Computed values

Calculations on the band of the O-H stretch of hydrogen-bonded OH bonded to Si (one mode per cell) at the reacting site after the step O-H* + (O)2Hf(NEtMe)2* → (O)3Hf(NEtMe)* + HNEtMe (earlier: Hf(NEtMe)4 binds at O-H and loses NEtMe as HNEtMe, then the grafted group loses NEtMe as HNEtMe to another O-H) on amorphous SiO2 with 4.1 OH per nm² (1.5 nm² cell) with rev-vdW-DF2 (remark: such values missed their lab check in r2SCAN+rVV10; one small patch, and a learned potential made the glass; the product may have lower forms) yield a harmonic frequency of 3409 cm-1.
Calculations on the band of the rock of CH3 bonded to Si (the higher in wavenumber of 2 such; 3 modes per cell) at the reacting site after the step Si-H* + SiMe3(NMe2) → Si-SiMe3* + HNMe2 on hydrogen-terminated silicon (111) with one hydrogen atom on every surface atom (1.2 nm² cell) with rev-vdW-DF2 (remark: the product may have lower forms) yield an intensity-weighted centroid of the harmonic frequencies of 834 cm-1.
Calculations on the band of the rock of CH3 bonded to Si (the 3rd highest in wavenumber of 3 such; one mode per cell) at the reacting site after the step O-H* + SiMe3(NMe2) → O-SiMe3* + HNMe2 on amorphous HfO₂ with 6.7 OH/nm² (1.2 nm² cell) with rev-vdW-DF2 (remark: such values missed their lab check in r2SCAN+rVV10; one small patch, and a learned potential made the glass; the product may have lower forms) yield a harmonic frequency of 651 cm-1.
With r²SCAN+rVV10, we obtain for the band of the Al-O stretch of OH bonded to two Al (the higher in wavenumber of 2 such; 3 modes per cell) at the reacting site after the step O-H* + Hf(MeCp)2Me(OMe) → O-Hf(MeCp)2(OMe)* + CH4 on hydroxylated α-Al₂O₃(0001) surface with 15.3 bridging OH groups per nm² (1.4 nm² cell) (remark: such values missed their lab check in r2SCAN+rVV10; the product may have lower forms) an intensity-weighted centroid of the harmonic frequencies of 720 cm-1.